Computed values

## Al$_{4}$TiY in F-43m, No. 216, in the unit cell of YScAl$_{4}$
r2SCAN+D3(BJ) results
density of states within about 0.2 eV of the Fermi energy: 0.468 states/eV per atom

## Zr2CoSi2 in C2/m, +0.8% uniaxial strain along [010]
optB86b-vdW results
density of states within about 0.2 eV of the Fermi energy: 0.719 states/eV per atom

## VSeTe in P3m1, No. 156
optB88-vdW results
density of states within about 0.2 eV of the Fermi energy: 0.823 states/eV per atom
mean magnitude of the group velocity on the Fermi surface: 1.785 10⁵ m/s
spin polarization P close to the Fermi level: 50.41 %
largest single-site spin moment (m$_{max}$): 1.096 Bohr magnetons

## Zr2MoAu in P4/mmm, +0.75% shear strain between [100] and [001]
r2SCAN+SOC results
density of states within about 0.2 eV of the Fermi energy: 0.753 states/eV per atom
mean magnitude of the group velocity on the Fermi surface: 3.864 10⁵ m/s
strain energy per atom: 0.064 meV per atom
shear stress: 0.180 GPa

## Mo$_{2}$CrTa$_{3}$ in P4/mmm, No. 123
r2SCAN+rVV10 results
density of states within about 0.2 eV of the Fermi energy: 0.813 states/eV per atom

## SnY in Cmcm, No. 63
r2SCAN meta-GGA results
density of states within about 0.2 eV of the Fermi energy: 0.507 states/eV per atom
mean magnitude of the group velocity on the Fermi surface: 4.908 10⁵ m/s

## AlMnMo in I4mm, No. 107
LAK results
density of states within about 0.2 eV of the Fermi energy: 0.486 states/eV per atom
mean magnitude of the group velocity on the Fermi surface: 3.500 10⁵ m/s

## ordered Cd$_{0.5}$Mg$_{0.5}$Se in P4/mmm, No. 123
MS2 results
density of states within about 0.2 eV of the Fermi energy: 0.104 states/eV per atom

## ZrAs in R3m, No. 160
DFT-LDA results
density of states within about 0.2 eV of the Fermi energy: 0.264 states/eV per atom
mean magnitude of the group velocity on the Fermi surface: 3.306 10⁵ m/s
energy relative to the P63/mmc phase: 37.05 meV per atom

## Sn3S5Se in P3m1, on the lattice of V3S5Se
r2SCAN+rVV10 results
density of states within about 0.2 eV of the Fermi energy: 0.279 states/eV per atom

## Zr$_{3}$Sb in Pm-3m, No. 221
DFT-LDA results
density of states within about 0.2 eV of the Fermi energy: 1.369 states/eV per atom
mean magnitude of the group velocity on the Fermi surface: 3.305 10⁵ m/s

## AlGaNAs in R3m, No. 160, sheared by +1.2% between the [0001] and [11-20] axes
r2SCAN meta-GGA results
density of states within about 0.2 eV of the Fermi energy: 0.100 states/eV per atom
intraband plasma frequency ω$_{p}$ (isotropic average): 1.809 eV
direction-averaged resistivity scaling figure of merit (ρ$_{0λ}$): 69.74 10⁻¹⁶ Ω m²
strain energy per atom: 0.356 meV per atom
shear stress: 0.590 GPa